Formula; Symmetry; System; Functional; Remark; Result
SnPb7Se4Te4; Pm, no. 6; under biaxial strain of -0.8% in the (010) plane; hybrid DFT (HSE06); -; calculated VBM–CBM gap 0.63 eV
CrWN2; Cm, no. 8; under biaxial strain of -0.75% in the (001) plane; DFT (PBEsol); -; "average DOS within approximately ±0.4 eV of the Fermi level 0.465 states/eV per atom; highest spin moment of any atom 2.007 μ_B; strain-induced change in total energy 2.127 meV/atom; mean in-plane stress σ∥ (positive = tensile) -4.926 GPa"
La4PtZn2Pd; Pmm2; -; DFT (r2SCAN); -; E_f -0.67 eV/atom
In3Ga3P2As4; P3m1; -; hybrid DFT (HSE06); -; E_f -0.38 eV/atom
Ag5Cu3; P2/m, no. 10; under biaxial strain of -0.8% in the (001) plane; DFT-LDA; -; average DOS within approximately ±0.2 eV of the Fermi level 0.299 states/eV per atom
PdAu2Sn4; R-3m, no. 166; -; DFT (PBEsol); -; V/N 22.6 A^3/atom
ordered Mg0.5Cd0.5Zn2Rh4Ge; I4/mmm, no. 139; -; hybrid DFT (HSE06); -; V/N 13.9 A^3/atom
TiHf2S2Se4; P3m1, no. 156; external pressure of 0.5 GPa; optB88-vdW; doubtful: the gap is so narrow that the bands may be crossed or inverted; calculated smallest direct gap 0.186 eV